RbScTiBr6 in #15 was studied in r2SCAN+U+rVV10, where its m_h* along b equals 11 mₑ and its effective hole mass along a direction 3° from the a axis equals 36 mₑ.
Within r2SCAN+rVV10, C12H17NO3S in P-1 is found to have an effective hole mass along a direction 12° from the a axis of 13 mₑ, a hole effective mass m_h* at 12° from the b* axis of 27 mₑ and a hole effective mass at 8° from the normal to the ab plane of 42 mₑ.
Within r2SCAN+rVV10, LiGeSbF6 in #143 is found to have a m_h (∥ ab) of 12 mₑ and a hole eff. mass (c direction) of 3.8 mₑ.
Bi2GeO5 in #36 was studied in r²SCAN, where its effective mass of holes in the a direction equals 0.89 mₑ, its hole eff. mass (c direction) equals 5.5 mₑ and its m_h* along b equals 5.9 mₑ.